formula & symmetry & system & method & on-site magnetic moment of V in the -2 charge state, integrated over the PAW sphere [μ_B] \\
\hline
HfSiO4 & I41/amd & vanadium (V, which isn't a vacancy) on Hf's site & r²SCAN & 2.66 \\